Calculated properties

AM05 predicts that AlWN2 in #44 has a cell volume per atom of 9 Å³ per atom.
PBEsol gives CuAu-ordered GaAlN2 (under uniaxial strain of -2% in the [001] direction) a length of lattice vector a of 3.165 Å, a unit cell dimension c of 4.336 Å, a theoretical density of 4.769 g cm⁻³, an average nearest-neighbour interatomic distance of 1.905 Å, a minimum first-shell distance around N of 1.892 Å and a longest N–X distance (X = first-shell neighbor) of 1.945 Å.
WC predicts that a freestanding sheet of SnSeTe has a density of electronic states g(E) within roughly 0.2 eV on either side of the Fermi level of 0.339 states/eV per atom.
PBE gives Ga2AlN3 in #8 (under uniaxial strain of +1.5% in the [100] direction) a direction-averaged hole mass m_h (harmonic mean) of 0.524 m_0, a strain energy per atom of 2.178 meV atom⁻¹ and a σ_uniaxial (tensile > 0) of 4.070 GPa.
PET-OMat-S (machine-learned potential) gives Cu6FeGeS8 in #216 ((001) in-plane biaxial strain of -1.6%) a cell volume per atom of 18 Å³ per atom.
SCAN gives Y3Sc4N7 in R-3m (R-3m order with 14% unlike pairs) (remark: doubtful: it includes the strain energy of another functional's geometry) a ΔE_f of -2.1 eV atom⁻¹.
PBE gives Sc7InN8 in P2/m (at 6 GPa) a cell volume per atom of 11 Å³ per atom.
PBEsol gives bcc Fe a B_0 of 218 GPa. In the lab, it shows a bulk modulus of 165 GPa.
MACE-MPA-0 (machine-learned potential) gives HgZnSSe in Pmm2 (on the lattice of CdZnSSe) a B_0 of 56 GPa.
PBEsol gives GeSb2S4 in #119 (P = 1 GPa) a cell volume per atom of 22 Å³ per atom.
MACE-MPA-0+D3(BJ) (machine-learned potential) gives NaSbO3 in R3c a ΔE_f of -1.8 eV atom⁻¹.
MACE-MPA-0 (machine-learned potential) gives AuO2 in R-3m (remark: doubtful: it includes the strain energy of another functional's geometry) a ΔE vs. Fmmm (form 1) of -137.8 meV atom⁻¹.
PBE gives HfVO4 in P-4m2 a theoretical density of 7.800 g cm⁻³, an average nearest-neighbour interatomic distance of 1.981 Å, a length of lattice vector a of 3.476 Å, a unit cell dimension c of 5.170 Å and a mean distance between the vanadium site and the 4 closest atoms of 1.952 Å.
LDA predicts that Tl4VSnF12 in #164 has a max. atomic spin moment m_s of 0.753 μ_B.
SevenNet-0 (machine-learned potential) predicts that Fe2CoNi in #166 (remark: without LO-TO splitting) has a maximum zone-center phonon frequency (no LO-TO splitting) of 300 cm⁻¹.
PBEsol predicts that a freestanding sheet of BiSb3Te6 (biaxial in-plane strain ε = +2%) (remark: doubtful: the k-points may have missed a band edge, or a crossing of bands) has an E_vac − E_VBM of 5.2 eV.